Computed values

Q: What does transition-state theory on HSE06-D3(BJ)//r2SCAN+rVV10 with a ωB97M-V cluster correction give for the reaction CH3* + H* → CH4(g) (recombinative desorption) at the two atoms of one dimer (Ge-CH3 and Ge-H) on otherwise Cl-passivated Ge(001)-2×1 surface (periodic surface cell, 2.56 nm²) (remark: r2SCAN+rVV10 missed its lab check on barriers)?
A: The log10 of the rate coefficient in s⁻¹ for crossing the barrier from the path's starting point at 300 °C is -9.3, the log10 of the rate coefficient in s⁻¹ for crossing the barrier from the path's starting point at 400 °C is -5.9 and the log10 of the rate coefficient in s⁻¹ for crossing the barrier from the path's starting point at 500 °C is -3.3.